Calculated properties

With PBEsol, we obtain for amorphous W72Si18C10 (melt-quenched) (remark: a learned potential made the glass) a typical spacing between each carbon atom and the closest other carbon atom of 3.36 Å, a typical C–Si distance (closest Si to each C) of 3.18 Å, a typical C–W distance (closest W to each C) of 2.07 Å, a typical spacing between each silicon atom and the closest other silicon atom of 2.81 Å, a typical Si–W distance (closest W to each Si) of 2.49 Å and a typical spacing between each tungsten atom and the closest other tungsten atom of 2.63 Å.